[r²SCAN+rVV10] orthorhombic KAc2SbTe5 in Pmm2: density = 6.55 g/cm³, energy above competing phases = 75 meV/atom, cohesive energy = 3.95 eV/atom, states at Fermi level = 0.20 per eV per atom
[DFT-r2SCAN] rhombohedral Na2ZrTeO6 in R-3: volume = 12.0 Å³/atom
[DFT-r2SCAN] orthorhombic Mg3Ti2B10 in Cmmm: formation energy = -0.51 eV/atom
[the Bethe-Salpeter equation (on r²SCAN's bands)] KTl2TaSe4 in I-42m: binding energy of the lowest singlet exciton by the Bethe-Salpeter equation = 0.267 eV
[DFT-r2SCAN] BaMg2RhH8 in Pmmm: formation energy = -0.42 eV/atom
[DFT-r2SCAN] BaPt2In2 in I4/mmm: volume = 24.3 Å³/atom
[DFT-HSE06] anti-Ruddlesden–Popper Ba4As2O in I4/mmm: computed band gap = 1.24 eV
[a calculation of effective masses (r²SCAN on HSE06's structure, without spin-orbit coupling)] cubic Li2O in Fm-3m: mean hole mass in r2SCAN = 2.18 mₑ, density-of-states mass of the electrons = 1.12 mₑ, electron mass in the lightest direction = 0.52 mₑ, electron mass in the heaviest direction = 0.52 mₑ, electrons' distance to the next band at their edge = 5.00 eV, density-of-states mass of the holes = 7.13 mₑ
[r²SCAN+rVV10] tetragonal Ca2AcCu3O6 in P4/mmm: volume = 12.5 Å³/atom
[DFT-r2SCAN] trigonal ThC4 in P-3m1: volume = 13.8 Å³/atom
[rev-vdW-DF2] (SCl2)(I2) in P2/c: formation energy = -0.12 eV/atom
[r²SCAN+rVV10] monoclinic UO2(SO3) in P2_1/m: formation energy = -2.36 eV/atom [observed: UO2(SO3) (phase not stated): formation enthalpy -1661 kJ/mol (298.15 K, solution calorimetry)]
[r²SCAN+rVV10] monoclinic KAlTe2 in C2/c: computed least direct gap = 2.48 eV
[DFT-r2SCAN] orthorhombic TiAsTe in Immm: phonon-limited resistivity at 300 K along the best direction in r2SCAN = 33.36 μΩ cm
[the Bethe-Salpeter equation (on r²SCAN's bands)] rhombohedral CsPbF3 in R3c: binding energy of the lowest singlet exciton by the Bethe-Salpeter equation = 0.721 eV, height of the first bright exciton above the lowest singlet = 0.000 meV, total oscillator strength of the first bright exciton = 5.03 per nm³, height of the lowest singlet exciton above the lowest triplet = 404.8 meV
[DFT-HSE06] rhombohedral Rb2BiSbTe4 in R-3m: computed least direct gap = 1.75 eV